Calculated properties

| Compound | Space group | Method | Bulk modulus [GPa] |
|---|---|---|---|
| Ru2Fe2PdNi3 | P4mm | MACE-MPA-0 (machine-learned potential) | 208 |
| CaMgRb2F6 | Fm-3m, cubic | PBE | 55 |
| A15 Nb3Pt | Pm-3n | PBE | 206 |
| YInGa3Al3N8 | Pm, monoclinic | PET-OMat-S (machine-learned potential) | 154 |